Compound; Theory; Remark; Result
PtGe/AlGaAs2 (110) contact; r²SCAN with HSE06 band edges; "this method failed a lab check: a barrier's change between two contacts on one III–V crystal; this method failed a lab check: a barrier's change between two nitrides or other such compounds on Si or Ge"; "Schottky barrier Φ_n 1.00 eV; Schottky barrier Φ_p 0.734 eV"
RuAl (110)/SrMg2As2 (10-11) Schottky contact; r²SCAN+rVV10 with HSE06 band edges; this method failed a lab check: a barrier's change between two metals on one substrate; "Schottky barrier Φ_n 0.535 eV; Schottky barrier Φ_p 1.32 eV"
Rh (110) contact to single-layer ZrSe2; r²SCAN+rVV10 with HSE06 band edges; "the sheet didn't stay whole; this method failed a lab check: a barrier's change between two contacts, against spectra"; "Schottky barrier Φ_n 0.481 eV; Schottky barrier Φ_p 0.561 eV"
SrPd5 (10-10)/SiC (110) [F-43m] Schottky contact; r²SCAN+rVV10 with HSE06 band edges; this method failed a lab check: a barrier's change between two metals on one substrate; "Schottky barrier Φ_n 0.736 eV; Schottky barrier Φ_p 1.49 eV"
LaGa2 (10-11)/PbZrO3 (100) Schottky contact; r²SCAN+rVV10 with HSE06 band edges; this method failed a lab check: a barrier's change between two metals on one substrate; "Schottky barrier Φ_n 1.44 eV; Schottky barrier Φ_p 2.10 eV"
FePt (100)/GaP (110) Schottky contact; r²SCAN+rVV10 with HSE06 band edges; this method failed a lab check: a barrier's change between two metals on one substrate; "Schottky barrier Φ_n 1.28 eV; Schottky barrier Φ_p 0.928 eV"
TaO2 (100)/SnSe2 (0001) Schottky contact; r²SCAN+rVV10 with HSE06 band edges; this method failed a lab check: a barrier's change between two metals on one substrate; "Schottky barrier Φ_n 0.132 eV; Schottky barrier Φ_p 1.14 eV"
Al (100)/TmOI (001) Schottky contact; r²SCAN+rVV10 with HSE06 band edges; "this method failed a lab check: a barrier's change between two metals on one substrate; 4f levels left out"; "Schottky barrier Φ_n 1.57 eV; Schottky barrier Φ_p 2.44 eV"
Pt (110)/BaSiN2 (010) Schottky contact; r²SCAN+rVV10 with HSE06 band edges; this method failed a lab check: a barrier's change between two metals on one substrate; "Schottky barrier Φ_n 3.70 eV; Schottky barrier Φ_p 0.433 eV"
Cmcm SrSn(001) on I4/mmm Bi2O2Se(101), fit 2; r²SCAN+rVV10 with HSE06 band edges; this method failed a lab check: a barrier's change between two metals on one substrate; "Schottky barrier Φ_n -0.770 eV; Schottky barrier Φ_p 1.72 eV"
SrHg (100)/NaCl (100) Schottky contact; r²SCAN+rVV10 with HSE06 band edges; this method failed a lab check: a barrier's change between two metals on one substrate; "Schottky barrier Φ_n 0.714 eV; Schottky barrier Φ_p 5.97 eV"
Cu2SnTe3 (010)/rhombohedral GeTe (11-20) Schottky contact; r²SCAN+rVV10 with HSE06 band edges; this method failed a lab check: a barrier's change between two metals on one substrate; Schottky barrier Φ_n 0.683 eV
a-Al2Ba2O5/GaN gate stack; r²SCAN with hybrid band edges; "a learned potential made the glass; this method failed a lab check: barrier for electrons"; conduction band discontinuity ΔE_c (positive if higher in Al2Ba2O5) 1.71 eV
CoGa (110)/trigonal La2O3 (01-11) Schottky contact; r²SCAN+rVV10 with HSE06 band edges; this method failed a lab check: a barrier's change between two metals on one substrate; "Schottky barrier Φ_n 2.67 eV; Schottky barrier Φ_p 2.60 eV"
Pd (110)/MgTe2O5 (010) Schottky contact; r²SCAN+rVV10 with HSE06 band edges; this method failed a lab check: a barrier's change between two metals on one substrate; "Schottky barrier Φ_n 1.72 eV; Schottky barrier Φ_p 1.56 eV"
Nb on Ge(001); r²SCAN with HSE06 band edges; "this method failed a lab check: a barrier's change between two contacts on one III–V crystal; this method failed a lab check: a barrier's change between two nitrides or other such compounds on Si or Ge"; "Schottky barrier Φ_n 0.492 eV; Schottky barrier Φ_p 0.161 eV"
Al (111)/Ba3P2O8 (0001) Schottky contact; r²SCAN+rVV10 with HSE06 band edges; this method failed a lab check: a barrier's change between two metals on one substrate; "Schottky barrier Φ_n 4.71 eV; Schottky barrier Φ_p 2.35 eV"
Ni3Si (110)/SrCaSn (100) Schottky contact; r²SCAN+rVV10 with HSE06 band edges; this method failed a lab check: a barrier's change between two metals on one substrate; "Schottky barrier Φ_n 0.352 eV; Schottky barrier Φ_p 0.267 eV"
monolayer HfS2 on Au(111); r²SCAN+rVV10 with HSE06 band edges; this method failed a lab check: a barrier's change between two contacts, against spectra; "Schottky barrier Φ_n 0.309 eV; Schottky barrier Φ_p 1.74 eV"
NiSi/ZnTe (001) contact; r²SCAN with HSE06 band edges; "this method failed a lab check: a barrier's change between two contacts on one III–V crystal; this method failed a lab check: a barrier's change between two nitrides or other such compounds on Si or Ge"; "Schottky barrier Φ_n 1.31 eV; Schottky barrier Φ_p 0.646 eV"
Co2AlSi2 (0001)/InGaO3 (0001) Schottky contact; r²SCAN+rVV10 with HSE06 band edges; this method failed a lab check: a barrier's change between two metals on one substrate; "Schottky barrier Φ_n 0.0769 eV; Schottky barrier Φ_p 3.22 eV"
TiN (100)/SrAs (10-10) Schottky contact; r²SCAN+rVV10 with HSE06 band edges; this method failed a lab check: a barrier's change between two metals on one substrate; "Schottky barrier Φ_n -0.0859 eV; Schottky barrier Φ_p 0.657 eV"
NiSi2 (111)/Cu2O (111) Schottky contact; r²SCAN+rVV10 with HSE06 band edges; this method failed a lab check: a barrier's change between two metals on one substrate; "Schottky barrier Φ_n 0.831 eV; Schottky barrier Φ_p 1.12 eV"
MnAs (10-11)/BaPdS2 (110) Schottky contact; r²SCAN+rVV10 with HSE06 band edges; this method failed a lab check: a barrier's change between two metals on one substrate; "Schottky barrier Φ_n 0.149 eV; Schottky barrier Φ_p 1.05 eV"
Fm-3m Al(111) on Fm-3m KI(110), fit 3; r²SCAN+rVV10 with HSE06 band edges; this method failed a lab check: a barrier's change between two metals on one substrate; "Schottky barrier Φ_n 2.16 eV; Schottky barrier Φ_p 2.55 eV"
Pt (100)/CeO2 (111) Schottky contact; r²SCAN+rVV10 with HSE06 band edges; this method failed a lab check: a barrier's change between two metals on one substrate; "Schottky barrier Φ_n 0.785 eV; Schottky barrier Φ_p 2.69 eV"
Nb2Se3 (10-1)/NaErS2 (0001) Schottky contact; r²SCAN+rVV10 with HSE06 band edges; "this method failed a lab check: a barrier's change between two metals on one substrate; 4f levels left out"; "Schottky barrier Φ_n 2.84 eV; Schottky barrier Φ_p 0.296 eV"
Ra (100)/CdO (100) Schottky contact; r²SCAN+rVV10 with HSE06 band edges; this method failed a lab check: a barrier's change between two metals on one substrate; "Schottky barrier Φ_n -1.36 eV; Schottky barrier Φ_p 2.24 eV"
ZrSi (111)/RbSmSe2 (10-14) Schottky contact; r²SCAN+rVV10 with HSE06 band edges; "this method failed a lab check: a barrier's change between two metals on one substrate; 4f levels left out"; "Schottky barrier Φ_n 0.845 eV; Schottky barrier Φ_p 1.67 eV"
W(110) on ZrO2(110) (polar orthorhombic hafnia structure); r²SCAN+rVV10 with HSE06 band edges; -; Schottky barrier Φ_n 1.73 eV
Rh (001) coating on Li3PO4 (110) (lithiophosphate structure); r²SCAN+rVV10 with HSE06 band edges; -; Schottky barrier Φ_n 4.81 eV
C2/m Nb2Se(100) on P63/mmc BaAgSb(10-12); r²SCAN+rVV10 with HSE06 band edges; this method failed a lab check: a barrier's change between two metals on one substrate; "Schottky barrier Φ_n 0.452 eV; Schottky barrier Φ_p -0.0968 eV"